Calculated properties

Task: estimate the DFT-PBE result for a tantalum substitutional on zirconium (next to 6 N) in Hf3Zr2C2N3 (R3m) (25% Ta).
Answer: unit-cell edge length a 3.251 Å, cell length c 39.62 Å, ⟨d⟩ from the doped site to its 6 NNs 2.249 Å and volumetric strain based on volume per atom -1.235 %

Q: What does PET-OMat-S (machine-learned potential) give for the (11-20) ordered Mg0.5Zn0.5Se surface (R3m) (4.0 Å film)?
A: The surface energy σ is 0.3 J/m².

Task: estimate the PW91 result for the (010) surface of W2Co2BP (Pmn21) (17.5 Å film).
Answer: density of states N(E) averaged over approximately EF ± 0.2 eV 0.753 states/eV per atom

Task: estimate the DFT (LDA) result for YIn3Ga3AlN8 (Pm).
Answer: mean atomic volume 13 A^3/atom

Task: estimate the PET-OMAD-S (machine-learned potential) result for a neutral selenium antisite on the silicon site in a sheet of HgSiCSe (under +1.5% of biaxial strain in its plane, 36-atom cell, from the pure elements).
Answer: defect formation energy -1.6 eV

Q: What does EAM (force field) give for the (110) surface of FeAl (Pm-3m) (16.3 Å film)?
A: The surface energy σ is 1.3 J/m².

Q: What does DFT-PBEsol give for AlB2-type VB2 (P6/mmm)?
A: The density of states N(E) averaged over approximately EF ± 0.4 eV is 0.406 states/eV per atom.

Task: estimate the DFT-PBEsol result for an antimony substitutional on silicon in chalcopyrite ZnSiAs2 (I-42d) (1 in 8).
Answer: ΔE_sub 1.4 eV

Q: What does DFT-PBE give for WC-type MoP?
A: The unit-cell edge length a is 3.241 Å, the cell length c is 3.194 Å, the mass density is 7.252 g/cm3, the mean nearest-neighbour distance is 2.460 Å and the smallest interatomic separation is 2.460 Å.
As measured, it has a = 3.23, c = 3.207 Å (WC type, hexagonal) and a density of 7.34 g/cm³.

Q: What does hybrid DFT (HSE06) give for bronze-phase TiO2?
A: The theoretical band-gap energy is 4.4 eV.
Experiment gives it a band gap of 3.0 eV (TiO2 (B), n-type).

Task: estimate the HSE06@PBE result for a sheet of Ge2SSe (P21/m) (2 layers).
Answer: electron affinity (EA) 3.3 eV

Task: estimate the HSE03 result for ordered Mg0.25Cd0.75S (Pm-3m).
Answer: theoretical band-gap energy 1.0 eV